Crystal  Symmetry  System  Functional  Bulk modulus [GPa]
GaIn2Au6  P-62m  -  DFT (r2SCAN)  97
Sr3Ge2O7  I4/mmm  NSP calculation  DFT (r2SCAN)  152
Gd2O2Se  P-3m1  -  DFT (r2SCAN)  113
V2B3  Cmcm  no spin  DFT (r2SCAN)  294
AuAgMgCa  F-43m  -  DFT (r2SCAN)  60
Ga4PtIr3Y2  P-4m2  -  DFT-PBE  141
Bi4CdLa2  I-4m2  NSP calculation  DFT (r2SCAN)  47
Al2Ni3Co  P-3m1  -  DFT (r2SCAN)  182
BiCuBa  P63/mmc  -  r²SCAN+rVV10  45
Eu2Li2SbAs  P21/m  -  DFT (r2SCAN)  40
tricadmium silicate  P4/nmm  -  DFT (r2SCAN)  140
AlAuO3  C2/m  -  r²SCAN+rVV10  74
RbIn5S8  C2/m  -  r²SCAN+rVV10  48
InPd3  Pm-3m  -  DFT (r2SCAN)  161
HgHf  Pm-3m  -  DFT (r2SCAN)  128
Zn3Cu2ZrP4  P2/m  -  DFT (r2SCAN)  90
MgTmLa2  Fm-3m  -  DFT-PBE  35
Rh2FeMn  Fm-3m  -  DFT (r2SCAN)  201
barium lutetium tantalate  Fm-3m  -  DFT (r2SCAN)  157
Cr3Ir  Pm-3n  no spin  DFT-PBE  277
TcTi2Mg  Fm-3m  -  DFT (r2SCAN)  140
Ir5TaP  P4/mmm  -  DFT (r2SCAN)  321
AlAuY  P-62m  NSP calculation  DFT (r2SCAN)  101
Rh5Ca2B4  Fmmm  -  DFT (r2SCAN)  171
RuIr2Si  I4/mcm  -  DFT (r2SCAN)  308
CsVP2O7  P21/c  -  r²SCAN+U  63
NpCdO4  Cmmm  -  DFT (r2SCAN)  133
TaIr6Zn  Fm-3m  -  DFT-PBE  295
Th3P4-type La3Se4  -  NSP calculation  DFT (r2SCAN)  68
Os2NdSi2  I4/mmm  -  DFT-PBE  151
AgCuS  Pnma  -  DFT (r2SCAN)  48
LuRb3Br6  P21/c  -  r²SCAN+rVV10  15